DFT results

1. bare (0001) face of ruthenium, bis(tert-butylimido)bis(dimethylamido)molybdenum adsorbed, lateral cell area: 1.57 nm²: r²SCAN+rVV10 shortest distance from the molecule's N to the surface's Ru 2.13 Å, shortest distance from the molecule's Mo to the surface's Ru 2.86 Å, elongation of the molecule's most stretched Mo-N bond on adsorption 6 %, net Bader charge of the adsorbed molecule -0.20 e